DD-RSH-CAM run on Ga7AlAs8 in F-43m, Zr(Al) center, ordered alloy finished: distance from the Zr atom to its nearest neighbour, As (charge +1) = 2.57 Å, displacement of the Zr atom from the lattice site (charge +1) = 0.11 Å, distance from the Zr atom to its nearest neighbour, As (charge 0) = 2.60 Å, displacement of the Zr atom from the lattice site (charge 0) = 0.05 Å